Calculated properties

formula & symmetry & system & theory & remark & result \\
\hline
trigonal LiPd$_2$Au$_9$ & #164 & - & r2SCAN+rVV10 & - & atomic volume 16.4 Å³ per atom \\
cubic MgZrIrCo & #216 & -1.5% biaxial strain in the (110) plane & MN15-L & - & mean density of states in a window of roughly ±0.2 eV centred on E$_F$ 0.312 states/eV per atom; mean Fermi speed 3.581 10⁵ m/s \\
orthorhombic Be$_2$Cd$_3$STe$_4$ & #44 & at 8 GPa & GGA-PBEsol & doubtful & ⟨ε$_∞$⟩ 8.478; isotropically averaged refractive index n(λ → ∞) 2.912 \\
TaVGe & P4/nmm & - & GGA-PBEsol & - & mean density of states in a window of roughly ±0.4 eV centred on E$_F$ 0.588 states/eV per atom \\
tetragonal Y$_2$Zn & #140 & - & r²SCAN & - & mass per unit volume 4.972 g/cm3; mean NN distance 3.090 Å; unit-cell parameter a 7.171 Å; c lattice constant 6.318 Å; average of the 10 shortest interatomic distances from the Zn site 3.104 Å \\
rhombohedral W$_4$Ti$_3$ & #160 & - & r²SCAN & - & phonon-limited in-plane resistivity ρ$_{ab}$ at room temperature 30.80 micro-ohm cm; c-axis electron-phonon resistivity at room temperature 36.57 micro-ohm cm; electron-phonon coupling strength λ 0.447; mean free path of electrons at room temperature 4.025 nm \\
PtPdAgIn & Pmmm & - & r²SCAN & - & atomic volume 16.6 Å³ per atom \\
orthorhombic Ti$_2$NbMoN$_2$ & #44 & on the lattice of Ti2VMoN2 & r²SCAN & - & electron-phonon coupling strength λ 0.616; mean free path of electrons at room temperature 2.609 nm \\
monoclinic Pt$_5$Cd & #12 & on the lattice of Pt5Zn & r²SCAN & without LO-TO splitting & highest Γ-point phonon frequency 225 cm^-1 \\
monoclinic TlGaSSe & #12 & +3% uniaxial strain along [100], other dimensions held & optB86b-vdW & - & computed band gap 0.46 eV \\
PtS & P42/mmc & +0.75% shear strain between [001] and [100] & GFN1-xTB (tight binding) & doubtful: it relaxed to a cell whose proportions differ from the given one's by over 8% & strain-induced change in total energy 0.058 meV atom⁻¹; shear stress 0.129 GPa \\
Sr4SnTe5 & I4/mmm & - & r²SCAN & - & E$_{form}$ -1.67 eV per atom \\
tetragonal SrCaMo$_2$O$_8$ & #82 & - & GGA-PBEsol & - & transverse elastic wave velocity in the polycrystal 2.758 km/s; θ$_D$^el 384.4 K \\
monoclinic In$_2$AlGaAs$_2$Sb$_2$ & #6 & +1.5% biaxial strain in the (001) plane & HSE & - & computed band gap 0.43 eV \\
orthorhombic Cs$_2$Na$_2$TiTe$_4$ & #21 & - & r2SCAN+D3(BJ)-ATM & - & computed band gap 1.55 eV \\
FeGeN2 & P63/mmc & - & GGA-PBEsol & - & atomic volume 10.0 Å³ per atom \\
tetragonal Pt$_2$AgCu$_3$ & #123 & - & r2SCAN+D3(BJ) & - & E$_{form}$ -0.09 eV per atom \\
tetragonal Sr$_3$CaBr$_8$ & #139 & - & SOGGA & - & computed smallest valence-to-conduction band gap at the same k-point 4.012 eV \\
MgZr3Ti2 & P4/mmm & - & r2SCAN+SOC & - & atomic volume 21.3 Å³ per atom \\
tetragonal MnZn$_2$CoSe$_4$ & #111 & -0.75% uniaxial strain along [001] & GGA-PBEsol & doubtful; without LO-TO splitting & highest Γ-point phonon frequency 283 cm^-1 \\
NTe2O & P-1 & - & rVV10 & - & lowest ω$_{opt}$(Γ) (< 0 if imaginary) 27.69 cm^-1 \\
rhombohedral NaLuS$_2$ & #166 & +1.5% biaxial strain in the (0001) plane & r²SCAN & - & strain-induced change in total energy 4.013 meV atom⁻¹; mean in-plane normal stress in the tension-positive convention 1.947 GPa \\
orthorhombic Ti$_8$Pb$_3$Ge & #44 & - & MACE-MPA-0 (machine-learned potential) & - & transverse elastic wave velocity in the polycrystal 2.424 km/s; θ$_D$^el 307.3 K \\
cubic ScCuCoGa & #216 & - & r²SCAN & doubtful: a missing or small moment may come from starting with too little spin, or none & bulk resistivity at room temperature 33.5 micro-ohm cm \\